Simulation summary

The band of the antisymmetric C-H stretch of CH3 bonded to C (3 modes per cell) at the reacting site after the step AlMe2(OiPr) → AlMe(OiPr)* + Me* on bare Ru(0001) (1.0 nm² cell) was studied in DFT (PBEsol) (remark: such values missed their lab check in r2SCAN+rVV10; the product may have lower forms), where its harmonic freq. (intensity-weighted avg.) equals 3041 cm⁻¹.
Within HSE06 at r2SCAN's lattice, C on O's site next to a vacancy of O in HfO2 (Pca21) (charge -2, at a 4-fold site of O, C1 symmetry, local vibrational mode: the only one) (remark: its lab check passed, but had no case like this; may lie within the host's longitudinal optical band) is found to have a mode frequency (harmonic) of 836 cm⁻¹.